DFT results

Crystal & Space group & Functional & Volume [Å^3/atom] \\
\hline
MgZn5O6 & P3m1 & PBEsol+U & 11 \\